When gaseous SiCl(NH2)2⁻ (singlet, anion of: diamidochlorosilicon) is calculated with ωB97X-D3(BJ), the zero-point vibrational energy (ZPVE) is 1.440 eV, the lowest harmonic vibrational frequency is 154 cm⁻¹ and the largest harmonic wavenumber is 3617 cm⁻¹. We ran ωB97X-D3(BJ) on gaseous Zr(NEt2) (name: (diethylamido)zirconium) (remark: a ground state's spin is unsure) and found that its zero-point vibrational energy (ZPVE) is 3.783 eV. We ran ωB97X-D3(BJ) on gaseous TiCl⁻ (triplet, anion of: titanium monochloride) and found that its zero-point vibrational energy (ZPVE) is 0.019 eV and its vibrational wavenumber in the harmonic approximation is 310 cm⁻¹. When gaseous SiPh(OMe)2⁺ (singlet, cation of: dimethoxo(phenyl)silicon) is calculated with ωB97X-D3(BJ), the zero-point vibrational energy (ZPVE) is 4.880 eV. We ran ωB97X-D3(BJ) on gaseous MnI(CO)3⁻ (doublet, anion of: tricarbonyliodomanganese) and found that its zero-point vibrational energy (ZPVE) is 0.681 eV, its lowest harmonic vibrational frequency is 34 cm⁻¹ and its largest harmonic wavenumber is 2059 cm⁻¹. When gaseous IrF6 (name: iridium hexafluoride) is calculated with ωB97X-D3(BJ), the zero-point vibrational energy (ZPVE) is 0.411 eV, the lowest harmonic vibrational frequency is 208 cm⁻¹ and the largest harmonic wavenumber is 747 cm⁻¹. When gaseous OsOCl (name: chlorooxoosmium) is calculated with ωB97X-D3(BJ), the zero-point vibrational energy (ZPVE) is 0.102 eV. We ran ωB97X-D3(BJ) on gaseous SnMe2(iPr)⁻ (singlet, anion of: isopropyldimethyltin) and found that its zero-point vibrational energy (ZPVE) is 4.414 eV. When gaseous PH2(OH)⁺ (doublet, cation of: hydroxyphosphine) is calculated with ωB97X-D3(BJ), the zero-point vibrational energy (ZPVE) is 0.859 eV, the lowest harmonic vibrational frequency is 407 cm⁻¹ and the largest harmonic wavenumber is 3757 cm⁻¹. We ran ωB97X-D3(BJ) on gaseous GeCl3(dmp)⁺ (doublet, cation of: trichloro(3-dimethylaminopropyl)germane) and found that its zero-point vibrational energy (ZPVE) is 4.712 eV. When gaseous AuCl2 (name: gold dichloride) is calculated with ωB97X-D3(BJ), the zero-point vibrational energy (ZPVE) is 0.057 eV. When gaseous CdF2 (name: cadmium difluoride) is calculated with ωB97X-D3(BJ), the zero-point vibrational energy (ZPVE) is 0.090 eV.